Computed values

Task: estimate the SCAN result for SnSi6C (P3m1) (remark: doubtful).
Answer: near-Fermi-level density of states (DOS, window half-width ≈ 0.4 eV) 0.134 states/eV per atom

Q: What does DFT (PBEsol) give for the (11-20) face of hexagonal Sc2TeS (P6_3/mmc, no. 194) (7.6 Å film)?
A: The near-Fermi-level density of states (DOS, window half-width ≈ 0.4 eV) is 0.717 states/eV per atom.